TmAu2(001) surface (space group I4/mmm), 4.5 Å film | r2SCAN | electronic density of states near the Fermi level (within about 0.2 eV): 1.171 states/eV per atom | spin polarisation of the electronic states near the Fermi level: -81.32 % | highest spin magnetic moment among all atomic sites: 1.425 Bohr magnetons